First-principles data

crystal	symmetry	system	experiment	functional	remark	result
Mn<sub>3</sub>S<sub>2</sub>Se	#71	(010)-oriented surface, 7.3 Å film	-	LDA	-	surface energy 0.61 J/m²
Co<sub>3</sub>Zn<sub>2</sub>O<sub>8</sub>	#186	Mg atom occupying a Zn lattice site (Mg<sub>Zn</sub>) (4-fold site), 1 in 4	-	HSE06	-	computed widest gap near the Fermi level 1.739 eV; computed gap between filled and empty levels 1.739 eV; net spin moment of the cell 6 μB; largest spin moment on one atom 0.801 μB
RuCu	R-3m	-	-	PET-OMAD-S (machine-learned potential)	-	formation energy 0.30 eV per atom
TiTaNi<sub>4</sub>	#216	-	-	PBE	-	density of states within about 0.4 eV of the Fermi level 1.299 states/eV per atom; largest spin moment on one atom 0.002 μB
Ca<sub>2</sub>Pd<sub>3</sub>Ge	#166	neutral antisite Ca on the Ge sublattice (Ca<sub>Ge</sub>), 24-atom cell, from the pure elements	-	PBEsol	-	formation energy 2.55 eV
InAlO<sub>3</sub>	#12	-	-	MACE-MPA-0 (machine-learned potential)	-	shear modulus (Hill average) 64.92 GPa; Young's modulus (Hill average) 168.9 GPa; highest zone-centre vibration of the computed cell 751.9 cm⁻¹; Poisson's ratio (Hill average) 0.301; longitudinal speed of sound in a polycrystal 6.639 km/s; transverse speed of sound in a polycrystal 3.542 km/s
TiMoN	#157	neutral N monovacancy (V<sub>N</sub>) (site 2 of 2), 27-atom cell	-	LDA	-	density of states within about 0.4 eV of the Fermi level 0.586 states/eV per atom
In6AlAs7	I-4m2	neutral As interstitial, 28-atom cell, from the pure elements	-	r2SCAN	doubtful: it includes the strain energy of another functional's geometry	formation energy 2.97 eV
Sr<sub>2</sub>RuNbO<sub>6</sub>	#87	-	-	r2SCAN	-	density of states within about 0.4 eV of the Fermi level 0.251 states/eV per atom; spin polarisation near the Fermi level -89.68 %; largest spin moment on one atom 0.625 μB
HfNbCN	#160	W atom occupying a Nb lattice site (W<sub>Nb</sub>), 1 in 7	-	SevenNet-l3i5 (machine-learned potential)	-	substitution energy 1.90 eV
tantalum carbide	#139	N atom occupying a C lattice site (N<sub>C</sub>), under -1.6% of biaxial strain in the (001) plane, 1 in 16	-	WC	-	density of states within about 0.4 eV of the Fermi level 0.297 states/eV per atom
Sr	Im-3m	-	Sr (Fm-3m): shear modulus 6.08 GPa; Sr (fcc, Fm-3m): Young's modulus 16 GPa, Poisson's ratio 0.28 (polycrystal)	PET-OMAD-S (machine-learned potential)	-	shear modulus (Hill average) 8.05 GPa; Young's modulus (Hill average) 19.63 GPa; elastic constant C11 15.67 GPa; elastic constant C12 9.59 GPa; elastic constant C44 15.09 GPa; Poisson's ratio (Hill average) 0.218
manganese disulfide	#205	neutral Mn monovacancy (V<sub>Mn</sub>), 24-atom cell, Mn-rich	-	PBEsol	-	formation energy 2.32 eV
Cu3Ni5	I4/mmm	-	-	SevenNet-l3i5 (machine-learned potential)	-	shear modulus (Hill average) 64.38 GPa; Young's modulus (Hill average) 171.6 GPa; elastic constant C11 290.2 GPa; elastic constant C12 76.16 GPa; elastic constant C13 148.4 GPa; elastic constant C33 214.9 GPa
YTi<sub>2</sub>Ga<sub>4</sub>	#139	(101)-oriented surface, 8.3 Å film	-	PET-OMAD-S (machine-learned potential)	-	surface energy 1.37 J/m²
Ti<sub>3</sub>GaAl<sub>2</sub>	#10	-	-	PBE	-	shortest distance between two atoms 2.785 Å
Si<sub>3</sub>As<sub>4</sub>	#215	Sn atom occupying an As lattice site (Sn<sub>As</sub>), 1 in 16	-	PW91	doubtful: it includes the strain energy of another functional's geometry	substitution energy 0.94 eV
cadmium oxide	-	film with its surfaces parallel to the (001) planes, about 12 Å thick, with Cu for the outermost Cd	-	PBEsol	-	computed band gap 0.00 eV
Ti<sub>3</sub>F<sub>6</sub>Br<sub>4</sub>Cl<sub>2</sub>	#12	-	-	r2SCAN+D3(BJ)-ATM	-	formation energy -2.61 eV per atom
NiTeSe	#156	-	-	MACE-MPA-0 (machine-learned potential)	-	volume 21.0 Å³ per atom
LuAP	#167	-	-	PBE	-	volume 10.0 Å³ per atom
Mg<sub>2</sub>SnS<sub>3</sub>	#71	(010)-oriented surface, 8.2 Å film	-	PBE	-	electron affinity 3.45 eV
zinc-blende Si<sub>0.5</sub>Ge<sub>0.5</sub>	-	-	-	r2SCAN	-	shear modulus (Hill average) 64.39 GPa; Young's modulus (Hill average) 154.2 GPa; elastic constant C11 150.0 GPa; elastic constant C12 52.37 GPa; elastic constant C44 77.48 GPa; Poisson's ratio (Hill average) 0.197
Pt<sub>3</sub>PdGeSi<sub>3</sub>	#6	neutral Si monovacancy (V<sub>Si</sub>) (next to 2 Pd, 4 Pt and 2 Si), 32-atom cell, from the pure elements	-	PBEsol	-	formation energy 1.32 eV